Simulation summary

Formula  Space group  Theory  Specific heat capacity at constant volume c_V (T = 298 K) [J g⁻¹ K⁻¹]
TbRbS2  R-3m  r2SCAN+rVV10  0.305
ordered AuGaSe1.5S0.5  C2  r²SCAN  0.235